DFT results

* Nb2HfGe (space group Cmcm, no. 63): r²SCAN mean Bader effective charge Q_B of Hf 1.36 e, mean Bader effective charge Q_B of Nb 0.19 e, mean Bader effective charge Q_B of Ge -1.74 e
* PuNpO4 (space group R-3m, no. 166): r2SCAN+U neptunium 6d occupation number per atom 1.4, normalized first moment of the occupied Np 6d projected density of states about the VBM -4.33 eV, neptunium 5f occupation number per atom 3.7, normalized first moment of the occupied Np 5f projected density of states about the VBM -1.18 eV, plutonium 6d occupation number per atom 1.3, normalized first moment of the occupied Pu 6d projected density of states about the VBM -4.27 eV
* Fr2GeF6 (space group P-3m1): r2SCAN shifted to the HSE06 gap static refractive index n(0) 1.52, high-frequency dielectric constant 2.30, 589 nm refractive index 1.53, long-wavelength Δn 0.008, birefringence (λ = 589 nm) 0.008, Abbe number 92
* WTa2Sc3C6 (space group C2/m, no. 12): r²SCAN real permittivity ε′ at 633 nm 4.8, imaginary part of the dielectric constant at a wavelength of 633 nm 17
* Ba2CuPtO6 (space group P-3m1): r²SCAN average volume per atom 14.4 Å³ per atom
* ordered BaGe0.5Si1.5O5 (space group P21, no. 4): r²SCAN C11 78.2 GPa, C12 38.5 GPa, C13 21.2 GPa, C22 99.7 GPa, C23 35.5 GPa, C33 137 GPa
* PtNi2Ge4 (space group R-3m, no. 166): r²SCAN mean Bader effective charge Q_B of Ni -0.24 e, mean Bader effective charge Q_B of Pt -0.76 e, mean Bader effective charge Q_B of Ge 0.31 e
* Bi5Zn2Ca5 (space group C2/m, no. 12): r2SCAN+rVV10 calculated electronic band gap 0.00 eV
* NdCeBr5 (space group P21/m, no. 11): r2SCAN+rVV10 n-type DOS effective mass 9.2 m_0, effective density of states for electrons at room temperature 7e+20 per cm³, separation between the lowest conduction band and the next one of the same spin 0.01 eV, energy separation to the opposite-spin conduction band minimum 0.13 eV, m_h* 6.6 m_0, hole density-of-states effective mass 6.0 m_0
* Ga2Ni3Y (space group Cmmm, no. 65): r²SCAN interband ε_2 at 0.5 eV 79, interband ε_2 at 0.75 eV 33, interband ε_2 at 1 eV 23, interband ε_2 at 1.25 eV 22, interband ε_2 at 1.5 eV 17, interband ε_2 at 2 eV 13
* Al2ZnY3 (space group P4/mmm, no. 123): r²SCAN color coordinate L* 81, color coordinate a* 0.00, CIELAB b* (+ yellow, − blue) 1, CIELAB chroma C* 1
* Zn2AuPd9 (space group P4/mmm, no. 123): r²SCAN intraband plasma frequency 4.81 eV, v_F,rms 3.68 ×10⁵ m/s, figure of merit ρ_0λ 9.96 ×10⁻¹⁶ Ω m², lowest plasma frequency ω_p 4.44 eV, Drude plasma energy (maximum over directions) 4.99 eV, ρ × λ (best axis) 9.35 ×10⁻¹⁶ Ω m²